Computed values

DFT-r2SCAN predicts that K₂NiP₂ [Cmcm, #63] has a clamped-ion dielectric permittivity ε(∞) of 7.41. DFT-r2SCAN predicts that Ca₂PdTiO₆ [R3, #146] has a clamped-ion dielectric permittivity ε(∞) of 5.36, a frequency of the lowest Γ-point optical mode of 174 cm-1, a frequency of the highest optical mode at the Γ point (LO–TO splitting included) of 659 cm-1 and an average polar-mode frequency ⟨ω⟩ of 269 cm-1. DFT-PBEsol predicts that PbClF [F-43m, #216] has a clamped-ion dielectric permittivity ε(∞) of 4.10, a frequency of the lowest Γ-point optical mode of 31 cm-1 and a frequency of the highest optical mode at the Γ point (LO–TO splitting included) of 236 cm-1. DFT-r2SCAN predicts that β-CdC₂O₄ has a clamped-ion dielectric permittivity ε(∞) of 3.03. DFT-r2SCAN predicts that NaHgBS3 [P-6c2] has a clamped-ion dielectric permittivity ε(∞) of 4.98. DFT-r2SCAN predicts that KHg(CN)₂I [Cmcm, #63] has a clamped-ion dielectric permittivity ε(∞) of 3.38. DFT-r2SCAN predicts that DySI [Pmmn, #59] has a clamped-ion dielectric permittivity ε(∞) of 4.48. DFT-r2SCAN predicts that Hf₃TiO₈ [I-42m, #121] has a clamped-ion dielectric permittivity ε(∞) of 5.00, a frequency of the lowest Γ-point optical mode of 64 cm-1, a frequency of the highest optical mode at the Γ point (LO–TO splitting included) of 792 cm-1 and an average polar-mode frequency ⟨ω⟩ of 102 cm-1. DFT-r2SCAN predicts that In6WO12 [R-3] has a clamped-ion dielectric permittivity ε(∞) of 4.83, a frequency of the lowest Γ-point optical mode of 93 cm-1 and a frequency of the highest optical mode at the Γ point (LO–TO splitting included) of 819 cm-1. DFT-r2SCAN gives Sr₂HfZrO₆ [P2₁/m, #11] a clamped-ion dielectric permittivity ε(∞) of 4.16, a frequency of the lowest Γ-point optical mode of 92 cm-1, a frequency of the highest optical mode at the Γ point (LO–TO splitting included) of 800 cm-1 and an average polar-mode frequency ⟨ω⟩ of 168 cm-1. DFT-r2SCAN predicts that Na5H(OH)4 [C2] has a clamped-ion dielectric permittivity ε(∞) of 2.38, a frequency of the lowest Γ-point optical mode of 107 cm-1, a frequency of the highest optical mode at the Γ point (LO–TO splitting included) of 3700 cm-1 and an average polar-mode frequency ⟨ω⟩ of 206 cm-1. DFT-r2SCAN gives olivine-type Lu₂ZnS₄ a clamped-ion dielectric permittivity ε(∞) of 5.63, a frequency of the lowest Γ-point optical mode of 42 cm-1 and a frequency of the highest optical mode at the Γ point (LO–TO splitting included) of 375 cm-1. DFT-r2SCAN predicts that LiSnP [P6₃mc, #186] has a clamped-ion dielectric permittivity ε(∞) of 10.39, a minimum optical vibrational frequency of 26 cm-1, a frequency of the highest optical mode at the Γ point (LO–TO splitting included) of 322 cm-1 and a frequency of Li vibrating in phase with its periodic images of 213 cm-1. DFT-r2SCAN gives SrBi₂Te₄ [R-3m, #166] a clamped-ion dielectric permittivity ε(∞) of 13.68. DFT-r2SCAN gives sulvanite-type Cu₃TaSe₄ a clamped-ion dielectric permittivity ε(∞) of 6.56, a frequency of the lowest Γ-point optical mode of 75 cm-1 and a highest vibrational frequency of 284 cm-1. DFT-r2SCAN predicts that Li₃MgZrN₃ [R3m, #160] has a clamped-ion dielectric permittivity ε(∞) of 6.04, a frequency of the lowest Γ-point optical mode of 130 cm-1, a frequency of the highest optical mode at the Γ point (LO–TO splitting included) of 700 cm-1, a lowest polar phonon frequency of 130 cm-1 and a static birefringence of 2.84. DFT-r2SCAN predicts that CsBiCl₂F₂ [Cmcm, #63] has a clamped-ion dielectric permittivity ε(∞) of 3.10. DFT-r2SCAN gives Ba2ScSbO6 [Fm-3m] a clamped-ion dielectric permittivity ε(∞) of 4.20, a frequency of the lowest Γ-point optical mode of 120 cm-1, a frequency of the highest optical mode at the Γ point (LO–TO splitting included) of 748 cm-1 and an average polar-mode frequency ⟨ω⟩ of 196 cm-1. DFT-r2SCAN gives Sr₂GaNbO₆ [I4/m, #87] a clamped-ion dielectric permittivity ε(∞) of 4.40, a frequency of the lowest Γ-point optical mode of 20 cm-1, a frequency of the highest optical mode at the Γ point (LO–TO splitting included) of 835 cm-1 and an average polar-mode frequency ⟨ω⟩ of 189 cm-1. DFT-r2SCAN predicts that BaTiN₂ [P4/nmm, #129] has a clamped-ion dielectric permittivity ε(∞) of 7.67. DFT-PBEsol gives Pb₃TiO₆ [P4bm, #100] a clamped-ion dielectric permittivity ε(∞) of 6.50, a frequency of the lowest Γ-point optical mode of 38 cm-1, a frequency of the highest optical mode at the Γ point (LO–TO splitting included) of 830 cm-1 and an average polar-mode frequency ⟨ω⟩ of 69 cm-1. DFT-r2SCAN predicts that AgLuS2 [I41md] has a clamped-ion dielectric permittivity ε(∞) of 7.08. DFT-r2SCAN gives TlCuSe [P4/nmm, #129] a clamped-ion dielectric permittivity ε(∞) of 14.29, a frequency of the lowest Γ-point optical mode of 14 cm-1, a frequency of the highest optical mode at the Γ point (LO–TO splitting included) of 165 cm-1 and an average polar-mode frequency ⟨ω⟩ of 60 cm-1. DFT-r2SCAN gives Sc8O11 [P-1] a clamped-ion dielectric permittivity ε(∞) of 5.65, a minimum optical vibrational frequency of 98 cm-1, a frequency of the highest optical mode at the Γ point (LO–TO splitting included) of 694 cm-1, a largest principal Born effective charge of Sc of 5.58 e and a refractive index for light polarised along the slowest principal axis of 2.45. DFT-r2SCAN predicts that PbMg₂F₆ [P-31m, #162] has a clamped-ion dielectric permittivity ε(∞) of 2.34. DFT-r2SCAN predicts that Sc2Zr3O9 [P-1] has a clamped-ion dielectric permittivity ε(∞) of 4.79, a frequency of the lowest Γ-point optical mode of -54 cm-1 and a frequency of the highest optical mode at the Γ point (LO–TO splitting included) of 760 cm-1. DFT-r2SCAN gives LuY₂ScCl₆ [Cm, #8] a clamped-ion dielectric permittivity ε(∞) of 6.54. DFT-r2SCAN predicts that LiTl₂YCl₆ [Fm-3m, #225] has a clamped-ion dielectric permittivity ε(∞) of 3.51. DFT-r2SCAN predicts that delafossite CuCoO2 [R-3m] has a clamped-ion dielectric permittivity ε(∞) of 10.44, a frequency of the lowest Γ-point optical mode of 145 cm-1, a frequency of the highest optical mode at the Γ point (LO–TO splitting included) of 743 cm-1 and an average polar-mode frequency ⟨ω⟩ of 452 cm-1. DFT-r2SCAN gives NaGeI₃ [Cmc2₁, #36] a clamped-ion dielectric permittivity ε(∞) of 5.70. DFT-r2SCAN predicts that Ca₂Ge [Pnma, #62] has a clamped-ion dielectric permittivity ε(∞) of 12.81, a frequency of the lowest Γ-point optical mode of 74 cm-1 and a frequency of the highest optical mode at the Γ point (LO–TO splitting included) of 231 cm-1. DFT-r2SCAN gives BaS₃ [P-42₁m, #113] a clamped-ion dielectric permittivity ε(∞) of 5.61.